Calculated properties

The reaction C2H5O* + H2 → EtOH + H* at a full inhibitor layer of ethanol (bound by EtOH + OH* → C2H5O* + H2O; 5.6 per nm²) on Cu2O(100) with 5.6 bridging OH/nm² (model of native copper oxide) (supercell area of 1.43 nm²) was studied in r2SCAN+rVV10 (remark: this method missed its lab check on layers' densities and losses; the gaseous product is hardly bound there), where its E(adsorbed products) − E(separated reactants) equals 0.70 eV.
Within rev-vdW-DF2, the surface reaction Al(CH3)2ClI_ads → Al(CH3)ClI_ads + CH3_ads at the Al/Sc-terminated (111) surface of Al3Sc (remark: this method puts whole depositions too far uphill) is found to have a reaction energy at infinite separation of the adsorbed species of -0.39 eV.
The etch step (*N)(*O)2Si(NH2) + HF(g) + H2O(g) → (*N)(*O)2SiF + H2O(g) + NH3(g) (HF replacing NH2, with H2O as the proton's relay) on amorphous Si2N2O with 1.7 NH2, 3.4 OH and 3.4 NH per nm² (at the Si that starts bonded to O at 1.63, O at 1.64, N at 1.71 and N at 1.72 Å, whose 1.71 Å bond breaks, 1.18 nm² cell) was studied in rev-vdW-DF2//r2SCAN+rVV10 (remark: not checked against measurements; its edge-sharing tetrahedra may be unusually reactive; one patch of a glass that a learned potential made; one site of one small amorphous model; the surface is metastable, as it has a lower form), where its net energy change from isolated reactants to isolated products equals -0.83 eV, its energy of the adsorbed products relative to the separated reactants equals -2.02 eV and its energy required to desorb both gaseous products equals 1.19 eV.
Within optB88-vdW//rev-vdW-DF2, the reaction dmpd* → CH3C(CH)CHC(CH2)CH3* + H* on Ru(0001) (dmpd: 2,4-dimethylpentadienyl) (remark: not checked against measurements) is found to have a reaction energy at infinite separation of the adsorbed species of -0.41 eV.
Within optB88-vdW//rev-vdW-DF2, splitting of chemisorbed SiHCl3 into adsorbed SiCl3 and a hydrogen adatom on Si-terminated Mo5Si3(110) (remark: not checked against measurements) is found to have a reaction energy at infinite separation of the adsorbed species of -1.19 eV.
the reaction CN* → C* + N* on Mo/N-terminated β-Mo2N(001) was studied in optB88-vdW//rev-vdW-DF2 (remark: not checked against measurements), where its reaction energy at infinite separation of the adsorbed species equals -0.94 eV.
Within optB88-vdW//rev-vdW-DF2, *SiI3N(CH3)2 → *SiI2N(CH3)2 + *I on C54-TiSi2(111) (Si-terminated) (remark: not checked against measurements) is found to have a reaction energy at infinite separation of the adsorbed species of -1.22 eV.
Within RPBE//rev-vdW-DF2, splitting of chemisorbed Si2Cl6 into adsorbed SiCl2SiCl3 and a chlorine adatom on Si-terminated CoSi2(111) (remark: not checked against measurements) is found to have a reaction energy at infinite separation of the adsorbed species of -0.27 eV.